Simulation summary

## quartz (silica) [P3221], complex formed by an O vacancy and Sn at the Si position, charge +1, spin 1/2, about C1 symmetry, nucleus: O with 1 Si at 1.60 Å and 1 Sn at 1.95 Å, 1.95 Å from the atom with the most spin
DD-PBE0 on HSE06 geometries results
remark: this charge is never the stable one
isotropic hyperfine parameter a for ¹⁷O: -28.9 MHz
A_dip(¹⁷O) (A∥ = A_iso + 2A_dip): -20.6 MHz
¹⁷O quadrupolar coupling constant C_Q: -5.44 MHz
net unpaired spin inside the atomic Voronoi polyhedron: 0.111 electrons

## monoclinic IGZO [P2/m], Rh at the Ga position, Ga and Zn ordered in rows, charge +1, spin 1/2, about Cs symmetry, nucleus: O with 1 Rh at 1.99 Å and 3 In at 2.22 to 2.28 Å, 1.99 Å from the atom with the most spin
DD-PBE0 on HSE06 geometries results
isotropic hyperfine parameter a for ¹⁷O: -1.35 MHz
A_dip(¹⁷O) (A∥ = A_iso + 2A_dip): -1.91 MHz
¹⁷O quadrupolar coupling constant C_Q: -4.49 MHz
net unpaired spin inside the atomic Voronoi polyhedron: 0.001 electrons

## monoclinic HfO2 [P21/c], interstitial N, charge +2, spin 1/2, about C1 symmetry, nucleus: O with 1 N at 1.36 Å and 3 Hf at 2.24 to 2.42 Å, 1.36 Å from the atom with the most spin
DD-PBE0 on HSE06 geometries results
isotropic hyperfine parameter a for ¹⁷O: -13.4 MHz
A_dip(¹⁷O) (A∥ = A_iso + 2A_dip): -21.9 MHz
¹⁷O quadrupolar coupling constant C_Q: -11.9 MHz
net unpaired spin inside the atomic Voronoi polyhedron: 0.113 electrons

## θ-Al2O3 [C2/m], vacancy of Al, charge -2, spin 1/2, on the Al site with 4 O at a mean 1.77 Å, about Cs symmetry, nucleus: O with 2 Al at 1.89 to 1.90 Å, with the most spin
DD-PBE0 on HSE06 geometries results
isotropic hyperfine parameter a for ¹⁷O: -53.5 MHz
A_dip(¹⁷O) (A∥ = A_iso + 2A_dip): -135 MHz
¹⁷O quadrupolar coupling constant C_Q: -15.8 MHz
net unpaired spin inside the atomic Voronoi polyhedron: 0.919 electrons

## tetragonal hafnium silicate [I41/amd], P at the Si position, charge 0, spin 1/2, about C2 symmetry, nucleus: O with 1 P at 1.60 Å and 2 Hf at 2.22 to 2.30 Å, 1.6 Å from the atom with the most spin, mean of 2 alike
r2SCAN on HSE06 geometries results
remark: this charge is never the stable one; in a test radical the isotropic part was over 25% off the all-electron value
isotropic hyperfine parameter a for ¹⁷O: -20.3 MHz
A_dip(¹⁷O) (A∥ = A_iso + 2A_dip): -3.96 MHz